Task: estimate the DFT-r2SCAN result for francium tungsten hydride (Fr3WH7) in No. 42.
Answer: electron effective mass along c 0.76 m_e, electron effective mass along the b axis 0.84 m_e and electron mass parallel to the a-axis 1.1 m_e

Q: What does DFT-r2SCAN give for Sr2CmRuO6 in P21/c?
A: The electron effective mass along the b axis is 0.46 m_e, the effective mass of electrons at an angle of 13° to the crystallographic a axis is 0.52 m_e and the electron effective mass in a direction tilted 13 degrees from the perpendicular to the ab plane is 0.68 m_e.

Task: estimate the r2SCAN+rVV10 result for RbAu2SbSe4 in No. 23.
Answer: electron mass parallel to the a-axis 0.66 m_e, electron effective mass along c 0.80 m_e and electron effective mass along the b axis 0.87 m_e

Task: estimate the DFT-r2SCAN result for silver palladium indium fluoride (AgPdInF6) in No. 102.
Answer: m_e* (∥ ab) 32 m_e and electron effective mass along c 19 m_e